Computed values

Zr2TaAu (P4/mmm) by rev-vdW-DF2 -> average DOS within approximately ±0.4 eV of the Fermi level 1.021 states/eV per atom
TaNbS4 (P3m1), 4 + 4 superlattice by optB88-vdW (remark: doubtful: it includes the strain energy of another functional's geometry) -> formation energy per atom -1.28 eV atom⁻¹
SnSiO4 (I-4m2) by LDA -> electron effective mass m* 0.32 m0
Hf3Zr3GeBi2 (P3), superlattice with a 2 + 2 repeat by PBEsol -> atomic volume 21.9 Å3/atom
indium(I) sulfide (In2S) (R-3m) by r²SCAN -> average DOS within approximately ±0.4 eV of the Fermi level 0.302 states/eV per atom
CuNiAlB2 (Cmmm), 1 + 1 superlattice by r2SCAN-L -> calculated band gap 0.00 eV
IrNi3 intermetallic (Imm2) by HSE12s -> calculated band gap 0.00 eV
PtPdZrSiGe (C222), superlattice with a 1 + 1 repeat by PET-OMAD-S (machine-learned potential) -> atomic volume 16.1 Å3/atom
MgZnSn2Sb4 (I-4), 3 + 3 superlattice by HSE06 -> theoretical density 5.096 g/cm3, mean nearest-neighbor separation 2.752 angstrom, a 6.438 angstrom, c 38.40 angstrom, average distance d_avg from Zn to the 4 nearest atoms 2.688 angstrom, average distance d_avg from Mg to the 4 nearest atoms 2.798 angstrom
HfFeIr2Co2AlGa (Pm), 2 + 2 superlattice by MACE-MPA-0 (machine-learned potential) -> G_Hill 63.45 GPa, Hill-averaged Young's modulus 173.0 GPa, Poisson's ratio (Voigt–Reuss–Hill average) 0.363, polycrystalline P-wave velocity 4.872 km s⁻¹, transverse wave speed c_T in a polycrystalline solid 2.260 km s⁻¹, elastic-constant Debye temperature T_D 315.0 K
Pd4Ag2AlGa intermetallic (Pmmm), superlattice with a 2 + 2 repeat by WC (remark: doubtful: it includes the strain energy of another functional's geometry) -> formation energy per atom -0.52 eV atom⁻¹
Mg4Cd2S2Te3Se (Cm) by optB88-vdW -> calculated band gap 1.14 eV